Simulation summary

crystal	system	functional	remark	energy relative to the bulk rutile (P42/mnm) phase and free NH3 and H2O at 0 K [meV per cation]	energy of the crystal that it was cut from relative to the bulk rutile (P42/mnm) phase [meV per cation]
unsupported (001) thin film of I41/amd anatase TiO$_2$ with a thickness of 6 metal-atom layers	2×2 cell, with 1 × (3 O replaced by 2 N) on each face per 57 Å² cell	LDA on r2SCAN+rVV10 geometries	not checked against measurements; these methods wrongly put other TiO2 phases below rutile	730.0	-35.8